Calculated properties

HSE06 run on URuB4(010) slab (Cmmm), 9.3 Å slab finished: work function φ = 3.30 eV
vdW-DF-C09 run on MgLaYAg (P4mm), (110) surface, 5.3 Å film finished: work function φ = 3.05 eV
r²SCAN run on Rh7Pt2(0001) slab (P-31m), 13.2 Å slab finished: work function φ = 5.21 eV
r2SCAN+rVV10 run on Ti2Ni(100) slab (I4/mmm), 13.4 Å slab finished: work function φ = 3.65 eV
HSE06 run on Ag3Al5 (Cm), (010) surface, 4.4 Å film finished: work function φ = 4.34 eV
mTASK run on RhPt2Ga2(10-10) slab (P-3m1), 10.7 Å slab finished: work function φ = 4.30 eV
r²SCAN run on PdCuGa, (100) film, about 8 Å thick, with Ag for the outermost Cu finished: work function φ = 4.38 eV
TASK run on NbMo3S4Se4, sheet finished: work function φ = 5.64 eV
PBEsol run on Au4CuGa(010) slab (Cmmm), 21.7 Å slab finished: work function φ = 4.97 eV
r²SCAN run on MgIr2Zn6, (11-20)-oriented film, ~7 Å thick ({10-10} of the parent hexagonal lattice), outermost Zn replaced by In finished: work function φ = 4.21 eV
BEEF-vdW run on Y3CuO(100) slab (Cmcm), 7.1 Å slab finished: work function φ = 3.07 eV
r²SCAN run on Pt2NiAgAl6 (P3m1), (11-20) surface, 6.3 Å film finished: work function φ = 4.74 eV
OFR2 run on MgLa2Co2(101) slab (P4/mbm), 8.7 Å slab finished: work function φ = 2.41 eV
PBEsol run on Sc3Ru2Ir, (10-10) film, about 8 Å thick ({211} on the underlying cubic axes), with Rh for the outermost Ir finished: work function φ = 3.74 eV
r2SCAN+SOC run on SrZn2Al5 (Immm), (010) surface, 11.0 Å film finished: work function φ = 4.14 eV
HSE06 run on CuAu5Sn4(110) slab (I4), 5.9 Å slab finished: work function φ = 4.33 eV
r²SCAN run on ScAlGe, (100) film, about 8 Å thick (on the ordered crystal's own axes), with Tl for the outermost Al finished: work function φ = 3.11 eV
r²SCAN run on ZrMnRh2(110) slab (Fm-3m), 8.9 Å slab finished: work function φ = 4.24 eV
rVV10 run on MoPd2 (R-3m), (0001) surface, 13.5 Å film finished: work function φ = 4.57 eV
r²SCAN run on SrCd2, (110)-oriented film, about 11 Å thick, with zinc in place of the outermost cadmium finished: work function φ = 3.08 eV
PBEsol run on Tb2Pd2In(100) slab (P4/mbm), 3.8 Å slab finished: work function φ = 2.96 eV
HSE06 run on Pd3CuGa2(110) slab (P4/mmm), 4.4 Å slab (remark: doubtful) finished: work function φ = 4.61 eV
r2SCAN+D3(BJ) run on NbSn2S4Se2 (C2/m), 2D sheet, thickness of 2 layers finished: work function φ = 5.66 eV
HSE06 run on Ir5Rh4 (I4/mmm), (100) surface, 8.1 Å film finished: work function φ = 4.40 eV